{"formula": "Mg2Ge3O8", "case": "thin (100)-oriented layer, film thickness ~10 Å, plane indexed on the ordered lattice, Zn replacing the outermost Mg atoms", "xc": "HSE06@PBE", "calculated band gap [eV]": 5.01}
{"formula": "HfSnSeS3", "case": "sheet", "xc": "PET-MAD-S 1.6+D3(BJ) (machine-learned potential)", "E_form [eV per atom]": -1.08}